Calculated properties

crystal	space group	case	theory	remark	result
F4 Fr2 Pd1	P4/mmm	substitutional Al on the Pd site (Al$_{Pd}$), 1/4 substitution	r²SCAN+D3(BJ)-ATM	-	total spin moment m$_{s}$ of the cell 1 Bohr magnetons; maximum local spin moment 0.395 Bohr magnetons
O7 Ru1 Y3	C222$_{1}$	substitutional Zr on the Y site (Zr$_{Y}$) (6-fold site), 1/12 substitution	r²SCAN+D3(BJ)-ATM	not the ground state	total spin moment m$_{s}$ of the cell 11 Bohr magnetons; maximum local spin moment 1.702 Bohr magnetons
ordered Mg$_{0.25}$Zn$_{0.75}$O	I4/mmm	neutral Mg vacancy (V$_{Mg}$), supercell of 40 atoms	LDA	doubtful	total spin moment m$_{s}$ of the cell 0.000 Bohr magnetons
zinc aluminate spinel	-	substitutional Fe on the Al site (Fe$_{Al}$), 1/16 substitution	r2SCAN	-	total spin moment m$_{s}$ of the cell 5 Bohr magnetons; maximum local spin moment 4.062 Bohr magnetons
cubic zinc telluride	-	substitutional Pt on the Zn site (Pt$_{Zn}$), 1/16 substitution	r2SCAN	doubtful	total spin moment m$_{s}$ of the cell 0.250 Bohr magnetons; maximum local spin moment 0.079 Bohr magnetons
Cd6 S1 Se2 Te3	P-4m2	neutral Cd-on-Te antisite defect (Cd$_{Te}$) (site 1 of 2), supercell of 24 atoms	mBEEF	doubtful: the moment doesn't fit the electron count, so bands are partly filled on this k-mesh	total spin moment m$_{s}$ of the cell 1.777 Bohr magnetons; maximum local spin moment 0.122 Bohr magnetons
Sn3S4Se2	P3m1	Sb substituting for Se (site 1 of 2), 12.5% Sb	r²SCAN+D3(BJ)	doubtful: the moment doesn't fit the electron count, so bands are partly filled on this k-mesh	total spin moment m$_{s}$ of the cell 0.778 Bohr magnetons; maximum local spin moment 0.201 Bohr magnetons
1T-titanium disulfide	-	substitutional Fe on the Ti site (Fe$_{Ti}$), with 25% iron	LDA+U	doubtful: the moment doesn't fit the electron count, so bands are partly filled on this k-mesh	total spin moment m$_{s}$ of the cell 4.346 Bohr magnetons; maximum local spin moment 3.618 Bohr magnetons
Au3 O6 Tl1	C2/m	substitutional Pb on the Au site (Pb$_{Au}$) (site 2 of 2), 1/9 substitution	r2SCAN	-	total spin moment m$_{s}$ of the cell 1 Bohr magnetons; maximum local spin moment 0.205 Bohr magnetons
Mg1 O2 V1	I4$_{1}$/amd	substitutional Mo on the vanadium site (Mo$_{V}$), 1/8 substitution	LDA	doubtful: the moment doesn't fit the electron count, so bands are partly filled on this k-mesh	total spin moment m$_{s}$ of the cell 1.217 Bohr magnetons; maximum local spin moment 2.723 Bohr magnetons
K2 P3	Fmmm	neutral interstitial P (P$_{i}$), supercell of 30 atoms	SCAN+rVV10	-	total spin moment m$_{s}$ of the cell 0.996 Bohr magnetons; maximum local spin moment 0.121 Bohr magnetons
half-Heusler VRuSb	F-43m	substitutional Mn on the Ru site (Mn$_{Ru}$), 1/8 substitution	PBEsol+SOC	-	total spin moment m$_{s}$ of the cell 0.938 Bohr magnetons; maximum local spin moment 1.283 Bohr magnetons; maximum magnitude of the site-projected orbital moment 0.018 Bohr magnetons
As3 In7 Sb4	Cm	neutral In vacancy (V$_{In}$) (site 4 of 7), supercell of 42 atoms	r2SCAN	doubtful: the moment doesn't fit the electron count, so bands are partly filled on this k-mesh	total spin moment m$_{s}$ of the cell 0.690 Bohr magnetons; maximum local spin moment 0.098 Bohr magnetons
lanthanum zirconate pyrochlore	-	substitutional Gd on the La site (Gd$_{La}$), 1/8 substitution	r2SCAN	-	total spin moment m$_{s}$ of the cell 7 Bohr magnetons; maximum local spin moment 6.747 Bohr magnetons
Fe1 Pd8	I4/mmm	neutral Pd vacancy (V$_{Pd}$) (next to 1 Fe and 11 Pd), supercell of 27 atoms	PBEsol	doubtful	total spin moment m$_{s}$ of the cell 15.42 Bohr magnetons
A-type yttrium oxide	-	substitutional Ta on the Y site (Ta$_{Y}$), 1/18 substitution	r2SCAN	-	total spin moment m$_{s}$ of the cell 2 Bohr magnetons